Computed values

formula; symmetry; theory; average imaginary part of the interband relative permittivity (800–2500 nm)
tetragonal Zr2MoRu5B2; P4/mbm; r2SCAN; 22